First-principles data

TaWSiGe [Pmm2], 2 + 2 superlattice
functional: PBE
density of states within about 0.4 eV of the Fermi level: 0.463 states/eV per atom

HfTiV2C2N2 [P4/mmm, no. 123], (2+2) SL
functional: PBEsol
density: 8.063 g/cm³
mean distance to the nearest neighbour: 2.082 Å
lattice constant a: 3.049 Å
lattice constant c: 16.85 Å
mean distance from Ti to its 6 nearest neighbours: 2.119 Å
mean distance from Hf to its 6 nearest neighbours: 2.160 Å

La2MnCoSiGe [Pmm2], 1 + 1 superlattice
functional: PBEsol
mean distance from Ge to its 4 nearest neighbours: 2.399 Å

Pb2HfZrO6 [P4mm], 1 + 1 superlattice
functional: LDA
electron effective mass: 0.32 m_e